Computed values

hexagonal perovskite rubidium magnesium hydride (space group P63/mmc, no. 194)
functional: G₀W₀@r2SCAN
computed difference between the direct and fundamental G0W0 band gaps without excitonic effects: 0.33 eV

tetragonal H4MgP2 (space group P-4m2, no. 115)
functional: G₀W₀@r2SCAN
computed difference between the direct and fundamental G0W0 band gaps without excitonic effects: 0.19 eV

rhombohedral calcium nitride chloride (Ca2NCl) (space group R-3m, no. 166)
functional: G₀W₀@r2SCAN
computed difference between the direct and fundamental G0W0 band gaps without excitonic effects: 0.00 eV

KCdCl3 (space group Pnma)
functional: G₀W₀@r2SCAN
computed difference between the direct and fundamental G0W0 band gaps without excitonic effects: 0.24 eV

trigonal B2F2O3Sr (space group P31m, no. 157)
functional: G₀W₀@r2SCAN
computed difference between the direct and fundamental G0W0 band gaps without excitonic effects: 0.13 eV

monoclinic Ca2O12Si4Zr (space group P21/m, no. 11)
functional: G₀W₀@r2SCAN
computed difference between the direct and fundamental G0W0 band gaps without excitonic effects: 0.19 eV

monoclinic HfK2S3 (space group C2/c, no. 15)
functional: G₀W₀@r2SCAN
computed difference between the direct and fundamental G0W0 band gaps without excitonic effects: 0.10 eV

tetragonal CaCs2H4 (space group I4/mmm, no. 139)
functional: G₀W₀@r2SCAN
computed difference between the direct and fundamental G0W0 band gaps without excitonic effects: 0.03 eV